First-principles data

Formula, Space group, Theory, Remark, Energy of mixing from MgNi2Al and MgPd2Al in the P4/mmm structure [meV/atom]
tetragonal Mg2Ni3PdAl2, I4mm, LAK, doubtful: it includes the strain energy of another functional's geometry, 15.55